## Zn2SnAs3 (Cc)
GGA-PBEsol results
density of states N(E) averaged over approximately EF ± 0.4 eV: 0.381 states/eV per atom

## CaPt4Au8 (C2/m)
vdW-DF3-opt1 results
density of states N(E) averaged over approximately EF ± 0.4 eV: 0.468 states/eV per atom

## LaPd4Se2 (P42/mnm), point defect Ba_La, 1 in every 4 substituted
r2SCAN+rVV10 results
density of states N(E) averaged over approximately EF ± 0.4 eV: 0.490 states/eV per atom

## MnCuGa (P-62m), point defect Cd_Ga, 1 in every 9 substituted
GGA-PBEsol results
density of states N(E) averaged over approximately EF ± 0.4 eV: 0.561 states/eV per atom
spin polarization ratio near the Fermi energy: -38.50 %
cell spin magnetic moment: 28.12 Bohr magnetons
max. atomic spin moment ms: 3.122 Bohr magnetons

## Hf3S3Se2Te (P3m1), point defect Sb_Te, 1 in every 4 substituted
vdW-DF-cx results
density of states N(E) averaged over approximately EF ± 0.4 eV: 0.184 states/eV per atom

## Ti2Ni (Fd-3m)
rev-vdW-DF2 results
density of states N(E) averaged over approximately EF ± 0.4 eV: 1.483 states/eV per atom

## NiCu3 (C2/m), neutral point defect He_i, supercell size: 32 atoms
HISS results
density of states N(E) averaged over approximately EF ± 0.4 eV: 0.225 states/eV per atom

## Ti4Mn3Pd (P4/mmm)
r²SCAN results
density of states N(E) averaged over approximately EF ± 0.4 eV: 0.617 states/eV per atom
spin polarization ratio near the Fermi energy: -51.72 %
max. atomic spin moment ms: 1.395 Bohr magnetons

## ZrVCuAgGa4 (Pmm2)
r2SCAN+D3(BJ)-ATM results
remark: doubtful: the cells may be in different spin or electronic states, so their differences needn't come from the stated change
density of states N(E) averaged over approximately EF ± 0.4 eV: 0.579 states/eV per atom

## Ti5V7 (P-3m1)
r2SCAN+SOC results
density of states N(E) averaged over approximately EF ± 0.4 eV: 1.923 states/eV per atom

## NiAlS2 (I-42d)
LDA results
density of states N(E) averaged over approximately EF ± 0.4 eV: 0.659 states/eV per atom
spin polarization ratio near the Fermi energy: -50.56 %
max. atomic spin moment ms: 0.757 Bohr magnetons

## PtAg3 (Pm-3m)
TM results
density of states N(E) averaged over approximately EF ± 0.4 eV: 0.330 states/eV per atom